Calculated properties

1. F8 Ti1 Zn2 (C2/m): r²SCAN V_zz(Zn) -3.47 ×10²¹ V/m², Zn-site field-gradient asymmetry parameter 0.57, magnitude of e²qQ/h at the Zn site 10.2 MHz, highest pure quadrupole resonance frequency of zinc 2.90 MHz, V_zz(Ti) 2.97 ×10²¹ V/m², Ti-site field-gradient asymmetry parameter 0.03
2. Ca3 Ge1 Te4 (Pmn21): r²SCAN+rVV10 V_zz(Ge) 6.99 ×10²¹ V/m², Ge-site field-gradient asymmetry parameter 0.14, magnitude of e²qQ/h at the Ge site 33.1 MHz, highest pure quadrupole resonance frequency of germanium 5.51 MHz